Calculations on RhCl(PF3)* → RhCl* + PF3* on CN-precovered Rh(111) (2.0 CN/nm²) (1.01 nm² surface supercell) with optB88-vdW//rev-vdW-DF2 (remark: this method puts whole depositions too far uphill) yield a ΔEr (each adsorbed species calculated separately) of -0.40 eV. Calculations on the reaction aniline → C6H6N* + H* (by C-H scission) on bare tungsten(110) (1.13 nm² supercell, gas pressure 10 Pa) with transition-state theory on r2SCAN+rVV10 (remark: this method missed its lab check on sticking probabilities; with estimated vibrations) yield a log10 of the first-order pre-exponential factor for reaction of the adsorbed species in s⁻¹ at 250 °C of 13.5 and a log10 of the rate constant from the adsorbed state in s⁻¹ at 250 °C of 5.8. Calculations on a free-standing 1.22 nm thick (11-20) film of Ru (P63/mmc) (9 atomic layers, 300 K, current along [1-100]) with PBEsol + non-self-consistent spin-orbit coupling on rescaled r2SCAN geometries (remark: not checked against measurements; functionals differ widely on its moments) yield a G_ball/W (ΔEF = -0.2 eV) of 9.76 G₀/nm, a G_ball/W (ΔEF = -0.1 eV) of 11.4 G₀/nm, a G_ball/W (ΔEF = +0.1 eV) of 11.0 G₀/nm and a G_ball/W (ΔEF = +0.2 eV) of 11.8 G₀/nm. Calculations on a full inhibitor layer of trimethoxy(phenyl)silane (bound by SiPh(OMe)3 + H* → SiC8H11O2* + CH4O) on amorphous SiO2 with 4.1×10¹⁴ OH/cm² (supercell area 1.45 nm², surface density 2.1 molecules per nm²) with optB88-vdW//r2SCAN+rVV10 (remark: r2SCAN+rVV10 missed its lab check on layers' densities and losses; one patch of a glass that a learned potential made; the slab has a lower form; this layer may not form) yield a layer-averaged reaction energy per molecule of -0.99 eV and an adsorption reaction energy of the weakest-bound molecule in the layer (negative = exothermic) of -1.24 eV. Calculations on the first saddle point along the Si–O bond-breaking path for Si(OH)2F-OSi(OH)3 (SiO2 cluster model) + F⁻ in water (3 further explicit waters, etchant at 1 mol/L, associative path; at this point: Si-F forms) with ωB97M-V/SMD//B3LYP-D4 yield a Wiberg index of the scissile Si–O bond to the leaving group of 0.70, a partial charge on the central Si from IAO population analysis of 1.96 e, an IAO atomic charge on the departing O atom of -1.03 e and a Wiberg index for the partially formed Si-F bond of 0.22. Calculations on P on O's site in monoclinic HfO2 (P21/c) (on the O site with 3 Hf neighbours at a mean 2.08 Å, net spin 1 μB at charge 0 and 0 μB at charge -1) with HISS + one-dimensional multiphonon theory with HSE06 coupling (remark: one charge is never the lowest (negative U); such values missed their lab check badly, and real capture can be far faster) yield a direct non-radiative multiphonon capture cross-section for electrons at 300 K, defect initially in charge state 0 of 1.4e-21 cm². With PBEsol, we obtain for the band of the Si-H stretch of SiH bonded to Ge and two Si (one mode per cell) at the reacting site before the step SiH2Cl2(g) → SiH2Cl* + Cl* (at two bonded surface atoms (bare Ge and bare Ge)) on otherwise hydrogen-covered silicon (110) face (1.3 nm² supercell) (remark: not checked against measurements; rough, from few k-points) an IR intensity per cell summed over both in-plane directions of 77 km/mol. Calculations on W-doped Σ5 (210)[001] symmetric tilt grain boundary of bcc Mo (solute concentration at the boundary of 1 atom/0.89 nm²) with PBEsol (remark: only its sign in r2SCAN was checked against measurements) yield a Rice-Wang embrittlement energy per solute atom, signed negative for embrittlers and positive for cohesion enhancers, solute at its lowest-energy site on either fracture surface of 0.01 eV. Calculations on an O atom (neighbours Ga at 1.85 Å (which has 4 O), Zn at 1.90 Å (4 O), Zn at 1.92 Å (3 O); 2.45 Å from the defect) at interstitial H (charge 0; as H on metal; nearest metals Zn at 1.6 Å, Zn at 1.7 Å, Zn at 2.6 Å, Zn at 2.7 Å and Ga at 3.3 Å) in amorphous Ga-Zn oxide (Ga:Zn = 1:5) with r2SCAN (remark: a learned potential made the glass; the structure isn't a minimum in HSE06; this form is never the stable one in HSE06) yield a local s spin magnetization inside the PAW sphere of 0.002 electrons and a p-orbital spin population in the atom's PAW sphere of 0.068 electrons. With r2SCAN + T-matrix and Boltzmann transport, we obtain for V_As in GaAs (gallium(III) arsenide) (+3 charge state, 1 × 10²⁰ defects per cm³, excluding phonon scattering by free carriers) (remark: this method missed its lab check on dopants that give free carriers; the defect's scattering is probably a little low; a lower structure may have been missed; this charge state may not be the stable one) a mean phonon relaxation rate due to defect scattering at 0.5 THz of 0.31 ns⁻¹, a mean phonon relaxation rate due to defect scattering at 1 THz of 6.3 ns⁻¹, a mean phonon relaxation rate due to defect scattering at 1.5 THz of 47 ns⁻¹, a mean phonon relaxation rate due to defect scattering at 2 THz of 130 ns⁻¹, a mean phonon relaxation rate due to defect scattering at 3 THz of 110 ns⁻¹ and a mean phonon relaxation rate due to defect scattering at 4 THz of 34 ns⁻¹. With r2SCAN+rVV10 on rev-vdW-DF2 geometries, we obtain for an ordered monolayer of the thiol C11H24S (R-SH → RS* + H*, R = undecyl, H* on a surface anion) on clean α-Al2O3(0001) surface (remark: not checked against measurements; a small difference, which magnifies errors) a reaction energy per additional molecule as coverage goes from 2.56 to 3.41 nm⁻² (negative if favourable) of -2.0 eV and a reaction energy per additional molecule as coverage goes from 3.41 to 5.11 nm⁻² (negative if favourable) of -2.1 eV. With HSE06, we obtain for interstitial O in amorphous In-Zn-O with an In/Zn atomic ratio of 2/1 (at a site where it rests at charge 0 as a peroxide ion, with O bonded to In at 2.22 Å, In at 2.25 Å, and O bonded to In at 2.22 Å, In at 2.31 Å, Zn at 2.40 Å) (remark: a learned potential made the glass; not checked against measurements, and a related check on crystals missed; a single hole may be bound too weakly; one site in one model) an effective correlation energy U of -0.82 eV. Calculations on Al3Ni5 (#65) (Al-rich by 0.2 at.%, lattice parameter a smaller than b) with r2SCAN + dilute-defect thermodynamics (remark: this method missed its lab check on diffusion in compounds; a lower path may exist; a lower form of the defect may exist) yield a total effective activation energy Qa for diffusion parallel to the a axis by the Ni antisite/vacancy defect pair at 300 °C, sum of formation and migration terms of 4.80 eV. Calculations on gaseous [Lu(NEtMe)3]2 with PBE0-D3(BJ) yield a μ of 1.58 D, a highest occupied molecular orbital (HOMO) energy of -5.29 eV, a calculated HOMO–LUMO gap of 4.83 eV, a zero-point vibrational correction of 1724.5 kJ/mol, a standard molar entropy at 298 K of 998 J/(mol K) and a harmonic frequency of the mode with the highest IR intensity of 2936 1/cm. Calculations on molecular N2 at an interstitial site in a-In-Zn-O (In:Zn atomic ratio 1:1) (charge 0, as an N2 molecule, with N bonded to Zn at 2.22 Å, and N bonded to no metal) with r2SCAN (remark: a learned potential made the glass) yield an internuclear separation of the bonded N–N pair of 1.097 Å, a largest harmonic vibrational wavenumber with only the defect atoms free to move of 2335 1/cm and an average partial charge of that nitrogen from Bader analysis of -0.08 e. With scalar-relativistic CCSD(T), we obtain for an isolated pair of neutral B and Cd atoms (lowest electronic state found, head-on collision, by centre-of-mass energy) (remark: not checked against measurements) a distance of closest approach r0 at E = 1 eV of 1.835 Å, a distance of closest approach r0 at E = 3 eV of 1.632 Å, a distance of closest approach r0 at E = 10 eV of 1.355 Å, a distance of closest approach r0 at E = 30 eV of 1.080 Å, a distance of closest approach r0 at E = 100 eV of 0.812 Å and a distance of closest approach r0 at E = 300 eV of 0.605 Å.